Computed values

Calculations on Ba3Cu2O6 (I4/mmm) with r²SCAN yield an elongation of the equilibrium morphology of 1, a flatness of the minimum-surface-energy crystal shape of 1.56, a Wulff area fraction of the main facet family of 40 %, a Wulff-averaged surface energy of 0.58 J m⁻², a nanoparticle formation energy (size 5 nm) of -1.810 eV per atom and a Wadell sphericity of the Wulff polyhedron of 0.89.
With r²SCAN, we obtain for CuInGaO4 (P21/m) a net magnetization of 0.00 Bohr magnetons per atom.
Calculations on SrAl2ThO6 (#121) with r²SCAN yield an E_form of -3.54 eV per atom.
Calculations on Cu6RuV8ReO32 (C2/m) with r2SCAN+U+rVV10 yield an average volume per atom of 10.4 A^3/atom.
Calculations on Mg3Zn16AlO(OH)20F19(101) (#1) with r²SCAN yield a surface energy of 0.68 J m⁻².
As measured, LiBr (rocksalt, Fm-3m) has a bulk modulus of 23.8 GPa (293 K). With r2SCAN+rVV10, we obtain for wurtzite lithium bromide a bulk modulus of 22 GPa.
Calculations on PdZrTe (P4/nmm) with r²SCAN yield a net magnetization of 0.00 Bohr magnetons per atom.
Calculations on Hg4Ti2Te3S (#164) with r²SCAN yield an E_form of -0.56 eV per atom.